Simulation summary

Crystal & Symmetry & Case & Theory & Remark & Result \\
\hline
amorphous indium gallium zinc oxide with an atomic ratio of In:Ga:Zn = 4:2:3 & - & O atom (bonded to 1 In, 1 Ga and 1 Zn; 2.93 Å from the defect) at an O vacancy holding one H (charge -1; as H on metal; the missing O was bonded to 1 In, 1 Ga and 1 Zn; nearest metals Zn at 1.8 Å, In at 1.8 Å, In at 2.8 Å, In at 2.9 Å and Ga at 3.1 Å) & HSE06 on r²SCAN geometries & such values missed their lab check; a learned potential made the glass; metals trap two of the electrons, and in HSE06 such forms are almost never as stable as charge +1 & ¹⁷O quadrupolar coupling constant C_Q 6.14 MHz \\
HfO$_{2}$ (polar orthorhombic Pca2₁) doped with Mg on 3.12% of the cation sublattice and charge-balanced by vacancies on 1.56% of O sites & - & (111) film at 0% biaxial strain, one quasi-random Hf31MgO63 cell, single domain, axis 1 the long one and 3 along the polarization as counted from fluorite & DFT-LDA & not checked against measurements & piezoelectric modulus e$_{33}$ -1.34 C/m2; piezoelectric modulus e$_{31}$ -1.15 C/m2; piezoelectric modulus e$_{32}$ -1.31 C/m2; piezoelectric modulus e$_{15}$ -0.16 C/m2; piezoelectric modulus e$_{24}$ 0.68 C/m2 \\
dissociation of adsorbed CCHCHO into adsorbed CCHCO and H on Co(0001) & - & - & harmonic transition-state theory on r²SCAN+rVV10//rev-vdW-DF2 & the same calculation in rev-vdW-DF2 missed its lab check on barriers & log₁₀ of the forward rate constant k$_{f}$ (s⁻¹) at 200 °C 8.1; log₁₀ of the forward rate constant k$_{f}$ (s⁻¹) at 300 °C 8.9; log₁₀ of the forward rate constant k$_{f}$ (s⁻¹) at 400 °C 9.5; log10 of the site-normalized backward rate constant in s⁻¹ at unit coverages, 300 °C 8.9 \\
CaBe$_{2}$Ge$_{2}$ & P4/nmm, No. 129 & r2SCAN structure & HSE06 + Boltzmann transport with a constant relaxation time & the same calculation in r2SCAN missed its lab check on Hall coefficients for a constant mean free path; so anisotropic that a polycrystal's value can lie far from the mean & ordinary Hall coefficient for B ∥ a and ω$_{cτ}$ ≪ 1 at 295 K (R$_{H}$ < 0 for electrons) 4.88 ×10⁻¹⁰ m³/C; initial slope dρ_H/dB of the ordinary Hall resistivity at 295 K for B ∥ c (negative if electron-like) 1.16 ×10⁻¹⁰ m³/C; 295 K ordinary Hall coeff. (low field, avg. over directions, − for electrons, + for holes) 3.64 ×10⁻¹⁰ m³/C \\
gas-phase dissociation B(OMe)3 → B(OMe)2 + OCH3 & - & - & r²SCAN-D4//ωB97X-D3(BJ) & not checked against measurements & 0 K bond dissociation energy 5.40 eV \\
the gas-phase reaction [InCl2(OH)]2 → 2 InCl2(OH) & - & - & ωB97M(2)//PBE0-D3(BJ) & not checked against measurements & enthalpy of dissociation at 298 K 223.8 kJ/mol \\
amorphous Si3N4 with 4.3 NH2 and 4.3 NH per nm² & - & reaction Ru(tmm)(CO)3 → Ru(tmm)(CO)2* + CO (Ru(tmm)(CO)3 = tricarbonyl(trimethylenemethane)ruthenium) at a full inhibitor layer of butyltrihydroxysilane (bound by Si(nBu)(OH)3 + NH2* → SiC4H11O3* + NH3; 3.4 per nm²), less one molecule per cell,, 1.16 nm² cell & HSE06-D3(BJ)//r²SCAN+rVV10 & not checked against measurements; its edge-sharing tetrahedra may be unusually reactive; one patch of a glass that a learned potential made; the reference layer relaxed to a lower form; the slab has a lower form & E$_{TS}$ relative to the separated reactants 1.61 eV; E$_{a}$ from the adsorbed state 2.31 eV; shift of the transition-state energy by the inhibitor, inhibited less uninhibited surface, each at its best site 0.76 eV; ΔE$_{r}$ for forming the adsorbed products from the non-interacting reactants 1.12 eV; ΔE$_{r}$ for non-interacting reactants going to non-interacting products 1.13 eV \\
Rh(111) (clean surface) & - & O atom (bonded to C; O-C 1.14 Å; one of 2 alike) of intact adsorbed dicobalt hexacarbonyl tert-butylacetylene, coverage 1.01 per nm² & r²SCAN ΔSCF on r²SCAN+rVV10 geometries & not checked against measurements; at best metastable, as a reacted form is lower & core-level O 1s binding-energy shift (relative to O bonded to C in gaseous CCTBA, after adding the adsorbate-free surface's work function) -1.73 eV; initial-state part of the O 1s shift (relative to O bonded to C in gaseous CCTBA, after adding the adsorbate-free surface's work function) 0.33 eV; final-state (screening) part of the O 1s shift (relative to O bonded to C in gaseous CCTBA, after adding the adsorbate-free surface's work function) -2.06 eV \\
Si–O bond cleavage in Si(OH)$_{3}$-OAs(OH)$_{2}$ (a cluster model of As-doped oxide) by HF$_{2}$⁻ in aqueous solution & - & 3 further explicit waters, etchant at 1 mol/L, associative path & PBE0-D3(BJ)/SMD//B3LYP-D4 & this method missed its lab check & complexation free energy at 25 °C (reactant complex minus separated reactants) 7.6 kJ/mol; first transition-state free energy with respect to infinitely separated reactants (silicon–fluorine bond formation and hydrogen transfer, 25 °C) 50.4 kJ/mol; ΔG(INT1, adduct) at 25 °C relative to separated reactants 31.8 kJ/mol; Gibbs free energy change from the isolated reactants to the second transition state (hydrogen transfer) at 25 °C 37.2 kJ/mol; free energy of intermediate 2 (an adduct) with respect to the isolated reactants at 25 °C 35.7 kJ/mol; ΔG(separated reactants → Si-O cleavage TS3) at 25 °C 36.6 kJ/mol \\
gaseous InMeF(dmp) & - & name: (3-dimethylaminopropyl)fluoro(methyl)indium & r²SCAN-D4//ωB97X-D3(BJ) & not checked against measurements; the ion is at best metastable; a dipole-bound anion wouldn't show in this basis & EA_ad (rearranged anion structure) -0.02 eV \\
[Cu(H$_{2}$O)$_{6}$]²⁺ + C$_{6}$H$_{4}$O$_{2}$²⁻ = [Cu(C$_{6}$H$_{4}$O$_{2}$)(H$_{2}$O)$_{2}$] + 4 H$_{2}$O (aqueous) & - & ligand, in any protonation state: catecholate & ωB97M-V/C-PCM//B3LYP-D4 with no outer waters & the same calculation in ωB97M-V/SMD missed its lab check; a ligand is largely a radical, so the oxidation state is only formal & log K for binding at 25 °C 41.1 \\
the reaction Ti(CH3CH(CH2)CH3)Cl3* + H* → TiCl3* + CH3CH(CH3)CH3* on Al-terminated Al3Ti(110) & - & - & harmonic transition-state theory on r²SCAN+rVV10//rev-vdW-DF2 & the same calculation in rev-vdW-DF2 missed its lab check on barriers & log10 of the forward rate coefficient in s⁻¹ per surface site at 200 °C, for unit coverages of the reactants 4.8; log10 of the forward rate coefficient in s⁻¹ per surface site at 300 °C, for unit coverages of the reactants 6.4; log10 of the forward rate coefficient in s⁻¹ per surface site at 400 °C, for unit coverages of the reactants 7.5 \\
SiO$_{2}$/Si(001) structure after nitridation & - & Si atom (bonded to 1 F at 1.58 Å and 3 O at 1.61 Å; bonded to the added F; 5.7 Å into the amorphous SiO2 from the interface) at a Si dangling bond (backed by three O) with added F (charge 0; 5.6 Å into the amorphous SiO2 from the interface) in a stack & r²SCAN ΔSCF on HSE06 geometries & atoms' shifts narrowly missed their lab check; one small model of the interface; the frozen core made Si's shifts 12% too large in test molecules; includes this model's interface dipole & Si 2p binding energy shift with respect to the average in the interior of defect-free silicon 4.59 eV \\
hydroxylated α-Al$_{2}$O$_{3}$(0001) (15.3 μ-OH nm⁻²) after adsorbing 2.9 HF nm⁻² & - & removal of one surface atom as AlF3(g), 1.37 nm² cell & r²SCAN+rVV10 & not checked against measurements; a rebuilt layer, which a real surface needn't reach; an upper bound & lowest removal energy found among the sites, with any ligands supplied by the surface 8.17 eV \\
tetragonal perovskite lead titanium oxide & - & Cu substitutional on Pb & DD-RSH-CAM & this method missed its lab check & most positive thermodynamically stable charge state 0.00 e; lower end of the stable charge-state range -1 e \\
WC (tungsten monocarbide) & P-6m2, No. 187 & isolated 0.44 nm thick (11-20) slab, 3 atomic layers, 300 K, current along [1-100] & RPBE on rescaled r²SCAN geometries & not checked against measurements; functionals differ widely on its moments & Sharvin conductance per width G$_{Sh}$/W at a Fermi-level offset of -0.2 eV 4.44 G₀/nm; Sharvin conductance per width G$_{Sh}$/W at a Fermi-level offset of -0.1 eV 4.16 G₀/nm; Sharvin conductance per width G$_{Sh}$/W at a Fermi-level offset of +0.1 eV 3.09 G₀/nm; Sharvin conductance per width G$_{Sh}$/W at a Fermi-level offset of +0.2 eV 2.84 G₀/nm \\